Formula, Space group, Theory, Net moment [μB per atom]
Mn₂Pd₃Si₂, Pbam, PBE, 1.1